DFT results

a-InGaZnO$_{4}$ obtained at a quenching rate of 3 K ps⁻¹, O atom (neighbours Zn at 1.84 Å (which has 4 O), Zn at 1.91 Å (4 O), In at 2.03 Å (5 O); 2.3 Å from the defect) at an O vacancy holding one H (charge -1; as H on metal; the missing O was bonded to 2 In and 1 Zn; nearest metals In at 1.8 Å, In at 1.8 Å, Zn at 2.0 Å, Ga at 3.0 Å and Ga at 3.4 Å) / HSE06 on r2SCAN geometries (remark: such values missed their lab check; a learned potential made the glass; metals trap two of the electrons, and in HSE06 such forms are almost never as stable as charge +1) / nuclear quadrupole coupling constant C_Q of ¹⁷O: 4.96 MHz / asymmetry η$_{Q}$ of the quadrupole coupling tensor: 0.37